Task: estimate the SevenNet-l3i5 (machine-learned potential) result for orthorhombic Cs₂AsNO₆ (#25).
Answer: highest zone-centre vibration of the computed cell 1317 cm⁻¹

Task: estimate the r2SCAN+D3(BJ)-ATM result for c-BAs.
Answer: highest zone-centre vibration of the computed cell 703.3 cm⁻¹

Q: What does SevenNet-0 (machine-learned potential) give for tetragonal CoTiSi (#129) (remark: doubtful: it relaxed to a cell whose proportions differ from the given one's by over 8%)?
A: The highest zone-centre vibration of the computed cell is 374.0 cm⁻¹.

Q: What does HSE06 give for monoclinic Zn₂Cd₄SeS₃Te₂ (#5)?
A: The highest zone-centre vibration of the computed cell is 283.5 cm⁻¹ and the energy of mixing from Cd2ZnS2Te and Cd2ZnSe2Te in the I-4m2 structure is 1.740 meV/atom.

Task: estimate the PET-OMat-S (machine-learned potential) result for tetragonal Al₄NiCo (#123).
Answer: highest zone-centre vibration of the computed cell 326.8 cm⁻¹ and energy of mixing from CoAl2 and NiAl2 in the Fm-3m structure -0.986 meV/atom

Task: estimate the PET-OMat-S (machine-learned potential) result for orthorhombic SnAgSc (#44) (cell parameters taken from ScAgGa).
Answer: highest zone-centre vibration of the computed cell 260.8 cm⁻¹

Q: What does BEEF-vdW give for c-BN?
A: The highest zone-centre vibration of the computed cell is 1144 cm⁻¹.

Task: estimate the r2SCAN result for tetragonal Au₂BeSiS₄ (#82).
Answer: highest zone-centre vibration of the computed cell 507.3 cm⁻¹

Q: What does r2SCAN give for monoclinic Ag₂Sb₂Se₃S₃ (#8)?
A: The highest zone-centre vibration of the computed cell is 363.5 cm⁻¹.

Task: estimate the rVV10 result for orthorhombic AlGaTeS₂ (#36).
Answer: highest zone-centre vibration of the computed cell 341.5 cm⁻¹

Task: estimate the optPBE-vdW result for cubic CdFrI₃ (#221).
Answer: highest zone-centre vibration of the computed cell 99.93 cm⁻¹, Poisson's ratio (Hill average) 0.290, longitudinal speed of sound in a polycrystal 2.493 km/s, transverse speed of sound in a polycrystal 1.355 km/s and elastic Debye temperature 127.2 K

Task: estimate the HSE06 result for tetragonal PbMnRb₂S₄ (#121) (remark: not the ground state).
Answer: highest zone-centre vibration of the computed cell 325.4 cm⁻¹ and largest spin moment on one atom 4.516 μB

Q: What does PET-OMat-S (machine-learned potential) give for orthorhombic Pb₄Ni (#69)?
A: The highest zone-centre vibration of the computed cell is 133.0 cm⁻¹.

Q: What does r2SCAN give for Hg3MgSSe3 (Pm)?
A: The highest zone-centre vibration of the computed cell is 319.6 cm⁻¹.

Q: What does SevenNet-0 (machine-learned potential) give for TiVWCo (Imm2)?
A: The highest zone-centre vibration of the computed cell is 270.3 cm⁻¹.

Q: What does PBEsol give for triclinic WMo₃O₁₂ (#1)?
A: The highest zone-centre vibration of the computed cell is 1029 cm⁻¹ and the energy of mixing from WO3 and MoO3 in the P21/c structure is 2.814 meV/atom.